First-principles data

rhombohedral ClHSc (No. 166), 2D sheet, 2-layer-thick film by N12 => electronic density of states near the Fermi level (within about 0.2 eV) 0.222 states/eV per atom
tetragonal Al2LaSc (No. 123), (110) face, slab thickness = 12.5 Å by DFT-LDA => electronic density of states near the Fermi level (within about 0.2 eV) 0.763 states/eV per atom
rhombohedral Bi2NiO12Sr2Te2 (No. 148) by r2SCAN meta-GGA => net magnetization 0.11 μB/atom
AgHg2InS4 (Cm), Al substituting for Hg (site 1 of 2), 1 in 8 by HSE06 hybrid DFT => calculated largest energy gap near the Fermi level 0.606 eV, calculated energy gap between occupied and unoccupied states 0.000 eV
Ga2TeSe (P-1) by rVV10 => a 4.014 Å, b-axis length 6.924 Å, unit cell dimension c 17.01 Å
rhombohedral ordered In0.5Ga0.5P (No. 160) by HSE06 hybrid DFT => calculated largest energy gap near the Fermi level 1.581 eV, calculated energy gap between occupied and unoccupied states 1.581 eV; vs expt.: In0.5Ga0.5P (phase not stated): band gap 1.8 eV
NaH (Fm-3m) by GGA-PBEsol => a 4.792 Å, mass density 1.448 g/cm³, average nearest-neighbour interatomic distance 2.396 Å, average bond length from Na to its 6 closest atoms 2.396 Å; vs expt.: a = 4.89 Å (rock salt), density 1.39 g/cm³ (298 K)
tetragonal Cr3Ga2Mn (No. 99), neutral Ga-on-Mn antisite, 24-atom supercell by r2SCAN meta-GGA (remark: doubtful) => electronic density of states near the Fermi level (within about 0.4 eV) 0.399 states/eV per atom, electron spin polarization in an energy window around EF 1.77 %, net spin magnetisation per cell 7.193 Bohr magnetons, max. atomic spin moment ms 2.640 Bohr magnetons
orthorhombic Br4CsGa (No. 62), (100) face, slab thickness = 6.1 Å by GW (G0W0 from r2SCAN) => calculated minimum direct band gap 7.930 eV
CsHg2GaSe4 (I222) by DFT-LDA (remark: doubtful: it includes the strain energy of another functional's geometry) => formation energy per atom -0.55 eV atom⁻¹
tetragonal FeNiPd (No. 107), (100) face, slab thickness = 3.9 Å by PET-OMat-S (machine-learned potential) => surface energy γ 2.00 J/m2
Hf5MnFe4 (P4/mmm), (110) surface, 8.8 Å film by GGA-PBEsol => surface energy γ 2.47 J/m2